[GGA-PBEsol] W/Ta3SiN2/W trilayer of bcc W(110) and approximately 10 Å of Ta3SiN2 quenched from the melt, most stable of 3 small samples, stacking sequence given bottom to top, close-packed rows aligned (remark: the same calculation in r2SCAN missed its lab check; a learned potential made the glass): rigid work of separation (at the weakest rigid cut) = 5.21 J/m², relaxed work of separation (at the weakest rigid cut) = 4.01 J/m², rigid work of separation (between the lower W and the Ta3SiN2) = 6.28 J/m², rigid work of separation (between the Ta3SiN2 and the upper W) = 5.96 J/m²
[LAK on r²SCAN geometries] a-InGaZnO4 (low density, 4.75 g/cc), Zn atom (bonded to 4 O; 3.97 Å from the defect) at an O vacancy (charge +2; the missing O was bonded to 1 In and 2 Ga; nearest metals In at 2.5 Å, Ga at 2.6 Å, Ga at 2.8 Å, Zn at 3.3 Å and Zn at 3.3 Å) (remark: such values missed their lab check; a learned potential made the glass): quadrupole coupling C_Q of ⁶⁷Zn = 26.0 MHz
[transition-state theory on optB88-vdW//r²SCAN+rVV10] bare W(110), reaction [C2H3O2]* + Zr(NMe2)4 → NMe2* + [C2H3O2]Zr(NMe2)3* (Zr(NMe2)4 = tetrakis(dimethylamido)zirconium) at a full inhibitor layer of acetic acid (bound by AcOH → C2H3O2* + ½ H2; 7.4 per nm²), 1.48 nm² cell, gas at 10 Pa (remark: not checked against measurements; from a constrained structure, not a true saddle; the final products' energy is unknown; with estimated vibrations): log10 of the net rate per site in s⁻¹, ignoring competing reactions (150 °C) = -87.2, log10 of the net rate per site in s⁻¹, ignoring competing reactions (250 °C) = -71.9, log10 of the net rate per site in s⁻¹, ignoring competing reactions (350 °C) = -61.5
[r²SCAN ΔSCF on r²SCAN+rVV10 geometries] clean C54-TiSi2(001), I atom (bonded to Ti of the surface; one of 2 alike) of reacted SiH2I2 (split into SiH2 (on Si and Ti) and 2 × I (on Ti)), adsorbate coverage of 0.64 per nm² (remark: not checked against measurements; the thin slab distorts; the surface is metastable, as it has a lower form; other products may be lower): core-level I 3d5/2 binding-energy shift (relative to I bonded to Si in gaseous SiH2I2, after adding the adsorbate-free surface's work function) = -3.93 eV, initial-state part of the I 3d5/2 shift (relative to I bonded to Si in gaseous SiH2I2, after adding the adsorbate-free surface's work function) = -1.37 eV, final-state (screening) part of the I 3d5/2 shift (relative to I bonded to Si in gaseous SiH2I2, after adding the adsorbate-free surface's work function) = -2.56 eV